Within Boltzmann equation in r2SCAN+rVV10, with Zn's mass set to 9, ZnBeTe2 (space group P-4m2) (temperature: 300, mass of: Zn, mass: 9.0) is found to have a share of κ_lat due to interband phonon tunnelling at 300 K (r2SCAN, Boltzmann equation, mass substitution on one element) of 0.15 %, a relative weight of four-phonon processes in the scattering of heat-conducting phonons at 300 K after changing the mass of one atomic species (r2SCAN Boltzmann transport) of 10.7 %, a phonon mean free path at 50% cumulative lattice thermal conductivity at 300 K (BTE, r2SCAN, one element's mass changed) of 123.0 nm, a BTE-calculated LTC along the a axis at 300 K using r2SCAN with one element assigned a different mass of 38.33 W/m-K, a phonon thermal conductivity along the b axis at T = 300 K from r²SCAN Boltzmann transport calculations with the mass of one atomic species modified of 38.33 W/m-K and a lattice thermal conductivity along the c axis at 300 K (BTE, r2SCAN, one element's mass modified) of 34.06 W/m-K.
Within Boltzmann equation in r2SCAN, with Zn's mass set to 28.1, chalcopyrite ZnGeP2 (space group I-42d) (temperature: 300, mass of: Zn, mass: 28.1) is found to have a share of κ_lat due to interband phonon tunnelling at 300 K (r2SCAN, Boltzmann equation, mass substitution on one element) of 0.53 %, a relative weight of four-phonon processes in the scattering of heat-conducting phonons at 300 K after changing the mass of one atomic species (r2SCAN Boltzmann transport) of 6.3 %, a phonon mean free path at 50% cumulative lattice thermal conductivity at 300 K (BTE, r2SCAN, one element's mass changed) of 446.0 nm, a BTE-calculated LTC along the a axis at 300 K using r2SCAN with one element assigned a different mass of 42.57 W/m-K, a phonon thermal conductivity along the b axis at T = 300 K from r²SCAN Boltzmann transport calculations with the mass of one atomic species modified of 42.57 W/m-K and a lattice thermal conductivity along the c axis at 300 K (BTE, r2SCAN, one element's mass modified) of 45.94 W/m-K.
Within Boltzmann equation in r2SCAN, with Ga's mass set to 27, BeGaAlO4 (space group Pnma) (temperature: 300, mass of: Ga, mass: 27.0) is found to have a share of κ_lat due to interband phonon tunnelling at 300 K (r2SCAN, Boltzmann equation, mass substitution on one element) of 3.48 %, a relative weight of four-phonon processes in the scattering of heat-conducting phonons at 300 K after changing the mass of one atomic species (r2SCAN Boltzmann transport) of 3.0 %, a phonon mean free path at 50% cumulative lattice thermal conductivity at 300 K (BTE, r2SCAN, one element's mass changed) of 41.1 nm, a BTE-calculated LTC along the a axis at 300 K using r2SCAN with one element assigned a different mass of 14.63 W/m-K, a phonon thermal conductivity along the b axis at T = 300 K from r²SCAN Boltzmann transport calculations with the mass of one atomic species modified of 26.46 W/m-K and a lattice thermal conductivity along the c axis at 300 K (BTE, r2SCAN, one element's mass modified) of 28.07 W/m-K.
Within Boltzmann equation in r2SCAN, with Rb's mass set to 132.9, Cs2RbBi2NbV2O12 (space group C2/c) (temperature: 300, mass of: Rb, mass: 132.9) is found to have a share of κ_lat due to interband phonon tunnelling at 300 K (r2SCAN, Boltzmann equation, mass substitution on one element) of 41.00 %, a relative weight of four-phonon processes in the scattering of heat-conducting phonons at 300 K after changing the mass of one atomic species (r2SCAN Boltzmann transport) of 18.2 %, a phonon mean free path at 50% cumulative lattice thermal conductivity at 300 K (BTE, r2SCAN, one element's mass changed) of 5.9 nm, a BTE-calculated LTC along the a axis at 300 K using r2SCAN with one element assigned a different mass of 0.82 W/m-K, a phonon thermal conductivity along the b axis at T = 300 K from r²SCAN Boltzmann transport calculations with the mass of one atomic species modified of 0.73 W/m-K and a lattice thermal conductivity along the c axis at 300 K (BTE, r2SCAN, one element's mass modified) of 0.95 W/m-K.
Within Boltzmann equation in r2SCAN+rVV10, with Ge's mass set to 28.1, MgGeN2 (space group I-42d) (temperature: 300, mass of: Ge, mass: 28.1) is found to have a share of κ_lat due to interband phonon tunnelling at 300 K (r2SCAN, Boltzmann equation, mass substitution on one element) of 0.48 %, a relative weight of four-phonon processes in the scattering of heat-conducting phonons at 300 K after changing the mass of one atomic species (r2SCAN Boltzmann transport) of 2.2 %, a phonon mean free path at 50% cumulative lattice thermal conductivity at 300 K (BTE, r2SCAN, one element's mass changed) of 141.5 nm, a BTE-calculated LTC along the a axis at 300 K using r2SCAN with one element assigned a different mass of 86.45 W/m-K, a phonon thermal conductivity along the b axis at T = 300 K from r²SCAN Boltzmann transport calculations with the mass of one atomic species modified of 86.45 W/m-K and a lattice thermal conductivity along the c axis at 300 K (BTE, r2SCAN, one element's mass modified) of 89.25 W/m-K.
Within Boltzmann equation in r2SCAN, with Cu's mass set to 27, delafossite CuAlO2 (space group R-3m) (temperature: 300, mass of: Cu, mass: 27.0) is found to have a share of κ_lat due to interband phonon tunnelling at 300 K (r2SCAN, Boltzmann equation, mass substitution on one element) of 0.30 %, a relative weight of four-phonon processes in the scattering of heat-conducting phonons at 300 K after changing the mass of one atomic species (r2SCAN Boltzmann transport) of 8.2 %, a phonon mean free path at 50% cumulative lattice thermal conductivity at 300 K (BTE, r2SCAN, one element's mass changed) of 61.2 nm, a BTE-calculated LTC along the a axis at 300 K using r2SCAN with one element assigned a different mass of 58.93 W/m-K, a phonon thermal conductivity along the b axis at T = 300 K from r²SCAN Boltzmann transport calculations with the mass of one atomic species modified of 58.93 W/m-K and a lattice thermal conductivity along the c axis at 300 K (BTE, r2SCAN, one element's mass modified) of 83.93 W/m-K.
Within Boltzmann equation in r2SCAN, with Ga's mass set to 114.8, hexagonal YGaO3 (space group P6_3cm) (temperature: 300, mass of: Ga, mass: 114.8) is found to have a share of κ_lat due to interband phonon tunnelling at 300 K (r2SCAN, Boltzmann equation, mass substitution on one element) of 6.01 %, a relative weight of four-phonon processes in the scattering of heat-conducting phonons at 300 K after changing the mass of one atomic species (r2SCAN Boltzmann transport) of 4.5 %, a phonon mean free path at 50% cumulative lattice thermal conductivity at 300 K (BTE, r2SCAN, one element's mass changed) of 101.6 nm, a BTE-calculated LTC along the a axis at 300 K using r2SCAN with one element assigned a different mass of 9.28 W/m-K, a phonon thermal conductivity along the b axis at T = 300 K from r²SCAN Boltzmann transport calculations with the mass of one atomic species modified of 9.28 W/m-K and a lattice thermal conductivity along the c axis at 300 K (BTE, r2SCAN, one element's mass modified) of 13.30 W/m-K.
Cu2ZnGeTe4 (space group Pc) (temperature: 300, mass of: Zn, mass: 200.0) was studied in Boltzmann equation in r2SCAN, with Zn's mass set to 200, where its share of κ_lat due to interband phonon tunnelling at 300 K (r2SCAN, Boltzmann equation, mass substitution on one element) equals 1.63 %, its relative weight of four-phonon processes in the scattering of heat-conducting phonons at 300 K after changing the mass of one atomic species (r2SCAN Boltzmann transport) equals 11.2 %, its phonon mean free path at 50% cumulative lattice thermal conductivity at 300 K (BTE, r2SCAN, one element's mass changed) equals 197.8 nm, its BTE-calculated LTC along the a axis at 300 K using r2SCAN with one element assigned a different mass equals 4.99 W/m-K, its phonon thermal conductivity along the b axis at T = 300 K from r²SCAN Boltzmann transport calculations with the mass of one atomic species modified equals 4.51 W/m-K and its lattice thermal conductivity along the c axis at 300 K (BTE, r2SCAN, one element's mass modified) equals 4.73 W/m-K.